Mg4IrPdGe2 (P-6m2) by HISS → average DOS within approximately ±0.2 eV of the Fermi level 0.141 states/eV per atom
MgCdCu (P4/nmm), lattice parameters set to MgAgCu values by HSE06 → average DOS within approximately ±0.2 eV of the Fermi level 0.188 states/eV per atom
trigonal barium disilicide, +1.5% (10-10) biaxial strain by HSE06 → average DOS within approximately ±0.2 eV of the Fermi level 0.188 states/eV per atom, mean magnitude of the group velocity on the Fermi surface 6.044 10⁵ m/s, E_strain 3.719 meV/atom, average in-plane stress (tensile positive) 1.569 GPa
TaZnSi2 (P4/mmm), lattice parameters set to TaZnAl2 values by HSE06 → average DOS within approximately ±0.2 eV of the Fermi level 0.511 states/eV per atom